When diffusion of Al along the Σ9 (114)[11̄0] symmetric tilt grain boundary of fcc Cu is calculated with RPBE (remark: the same calculation in r2SCAN missed its lab check), the segregation energy referenced to the solute's lowest-energy site in bulk Cu (negative values favor segregation) is -0.03 eV.